First-principles data

crystal & case & theory & remark & result \\
\hline
rock salt GaN with Sc on 25% of the cation sites & stress-free, one quasi-random Ga36Sc12N48 cell & DFT-r2SCAN & the same calculation in r2SCAN+rVV10 missed its lab check & relative energy (wurtzite phase = 0) 512.4 meV per formula unit \\
N on O's site in amorphous InGaZnO4 of low density (5.24 g/cm³) & at an O site originally bonded to Ga at 1.82 Å, Zn at 1.90 Å, In at 2.11 Å & DFT-r2SCAN & a learned potential made the glass; not checked against measurements, and a related check on crystals missed; a single hole may be bound too weakly; one site in one model & donor ionization energy (1+/0) 1.42 eV; (1+/0) charge transition level above the VBM 0.09 eV \\
amorphous In-Ga-Zn oxide (In:Ga:Zn = 1:3:6) & Ga atom (neighbours O at 1.84, 1.85 and 1.93 Å; nearest metal Zn at 2.97 Å; 1.85 Å from the defect) with the most spin in its sphere at an O vacancy (charge +1; the missing O was bonded to 2 Ga and 2 Zn; nearest metals Ga at 1.9 Å, Zn at 2.4 Å, Zn at 2.4 Å, Ga at 2.7 Å and Ga at 3.5 Å) & DFT-r2SCAN & not checked against measurements; a learned potential made the glass; this method's Ga and In couplings were 30 to 70% too small in two measured radicals; the isotropic part lacks core polarization; this form is never the stable one in HSE06 & ⁶⁹Ga isotropic hyperfine coupling constant 2491 MHz; principal value of A(⁶⁹Ga) with the smallest magnitude 2418 MHz; ⁶⁹Ga hyperfine principal value (intermediate in magnitude) 2420 MHz; largest-magnitude principal component of the gallium-69 hyperfine interaction 2636 MHz \\
Cu$_2$O(100) with 5.6 bridging OH/nm² (model of native copper oxide) & reaction O-H* + MoCl5 → O-MoCl4* + HCl at a full inhibitor layer of aniline (bound by aniline + OH* → C6H6N* + H2O; 4.2 per nm²), lateral cell area: 1.43 nm² & r2SCAN+rVV10 & - & Bader charge on the reacting O atom in the transition state -1.03 e; Bader charge on the reacting H atom in the transition state 0.44 e; Bader charge on the reacting Mo atom in the transition state 2.05 e; Bader charge on the reacting Cl atom in the transition state -0.43 e \\